DFT results

At the PET-MAD-S 1.6 (machine-learned potential) level, AgZn2F5 [Cmcm] shows a θD from elastic constants of 276.1 K.
According to r2SCAN+D3(BJ), a sheet of ZnIn2Se4 [P3m1] (2 layers) has a cleavage energy of 0.61 J m-2.
According to r2SCAN, InGa5Al2P2As6 [Fmm2] has an average distance from Ga to its 4 nearest neighbors of 2.443 Å.
At the r2SCAN+D3(BJ)-ATM level, Al2RhNb(110) [P4/mmm] (film thickness 10.4 Å) shows a density of states within about 0.2 eV of the Fermi energy of 0.526 states/eV per atom.
According to HSE03, a 2D sheet of CoMn2O6 (remark: not the ground state) has a largest local magnetic moment (spin contribution) of 3.010 μB.
At the GW (G0W0@HSE06) level, Pb substituting for Sn (Pb_Sn) in SnSi2Ge3 [Cc] (1 out of 6) shows a calculated max. energy gap near EF of 0.845 eV and a calculated energy separation between the highest filled and lowest empty states of 0.845 eV.
At the PBEsol level, CrSc2C2 [C2/m] shows a density of states within about 0.4 eV of the Fermi energy of 0.597 states/eV per atom.
According to BEEF-vdW, the (010) surface of Ga3AlAs2Sb2 [Cm] (10.5 Å film) has a calculated band gap of 0.57 eV.
At the PBEsol level, a neutral Pb interstitial (Pb_i) in PbPtAsO6 [P312] (simulation box of 27 atoms) shows a density of states within about 0.4 eV of the Fermi energy of 0.243 states/eV per atom.
According to SOGGA, CuLaBaO4 [I4mm] has a density of states within about 0.4 eV of the Fermi energy of 0.284 states/eV per atom.
At the PET-OMat-S (machine-learned potential) level, InAu12Sb3 [Fmm2] (remark: doubtful: it relaxed to a cell whose proportions differ from the given one's by over 8%) shows a highest Γ-point phonon frequency of the simulation cell of 124.9 1/cm and a ΔE_mix vs. Pmmn Au3In and Pmmn Au3Sb of 1.521 meV/atom.
At the r2SCAN-L level, Zr substituting for La (Zr_La) in Al3Ag2La [P6/mmm] (1 out of 9) (remark: doubtful: it includes the strain energy of another functional's geometry) shows a substitution energy of 1.78 eV.
According to PBEsol, a neutral Ni-on-Ir antisite (Ni_Ir) in Al4NiIrRu4 [P4mm] (simulation box of 40 atoms) has a density of states within about 0.4 eV of the Fermi energy of 0.823 states/eV per atom.
According to HSE06+D3(BJ), Zn substituting for Al (Zn_Al) (next to 1 In and 3 Se) in AlGa2InSe4 [P3m1] (1 out of 6) (remark: doubtful) has a total spin magnetic moment of the cell of 0.500 μB and a largest local magnetic moment (spin contribution) of 0.077 μB.
At the PBEsol+D3(BJ) level, Mg substituting for Sn (Mg_Sn) (next to 2 Si and 2 Sn) in Sn4Ge3Si5 [Pm] (1 out of 8) (remark: doubtful: it includes the strain energy of another functional's geometry) shows a substitution energy of 0.58 eV.
According to r2SCAN+rVV10, Ag substituting for Bi (Ag_Bi) in Bi2Ge3O9 [P63/m] (1 out of 4) has a substitution energy of 5.70 eV.
At the r2SCAN level, Ge substituting for Ga (Ge_Ga) in Ga2AgAsSe2 [I-4m2] (1 out of 10) shows a lattice constant a of 4.014 Å, a lattice parameter c of 18.21 Å, an average distance from the impurity site to the 4 nearest atoms of 2.522 Å and a ΔV/V (per-atom volumes) of 0.953 %.
At the HSE06 level, Zn2CdO3(010) [Cc] (film thickness 10.1 Å) shows a calculated smallest direct gap of 2.107 eV.
At the PBEsol level, GaTi4C2S [P-6m2] shows a min. optical phonon freq. at Γ (imag. as negative) of 106.6 1/cm.
At the HSE03 level, CoIrRu2 [P-6m2] (remark: doubtful: the cells may be in different spin or electronic states, so their differences needn't come from the stated change) shows a spin polarisation of the electronic states near the Fermi level of -6.90 %.
At the MS-B86bl level, Fe substituting for vanadium (Fe_V) in V2TiSi6 [C222] (1 out of 8) shows a density of states within about 0.4 eV of the Fermi energy of 0.382 states/eV per atom.
According to r2SCAN, PdRh2Ru(11-20) [R-3m] (film thickness 9.4 Å) has a surface energy of 2.54 J m-2.
According to PBEsol, a neutral N vacancy in Al4NP2As [Pmm2] (32-atom cell, from the pure elements) has a ΔEf of 3.23 eV.
According to r2SCAN, Ba2SiO4(010) [P21/m] (film thickness 5.7 Å) has a surface energy of 0.59 J m-2.